DFT results

## cubic Y2O3, N-vacancy pair (N(O)–V(Y)), charge -1, spin 1/2, on the Y site with 6 O at a mean 2.28 Å, about C1 symmetry, nucleus: Y with 5 O at 2.25 to 2.30 Å and 1 N at 2.41 Å, 2.41 Å from the atom with the most spin
r²SCAN on HSE06 geometries results
remark: this charge is never the stable one; the isotropic part lacks core polarization
isotropic hyperfine constant a of yttrium-89: 6.53 MHz
Y-89 axial HFCC b (A∥ = a_iso + 2b): -0.73 MHz

## Hf1 O2 (No. 29), La-Y pair (La(Hf)–Y(Hf)), charge -1, spin 1/2, about C1 symmetry, nucleus: Y with 7 O at 2.14 to 2.40 Å, part of the defect, 2.23 Å from the atom with the most spin
r²SCAN on HSE06 geometries results
remark: this charge is never the stable one; the electron may be partly the host's own; the isotropic part lacks core polarization
isotropic hyperfine constant a of yttrium-89: 6.06 MHz
Y-89 axial HFCC b (A∥ = a_iso + 2b): -0.55 MHz